{"formula": "NaBO2", "sg": "R-3c, No. 167", "xc": "DFT-HSE06", "calculated bandgap energy [eV]": 6.04}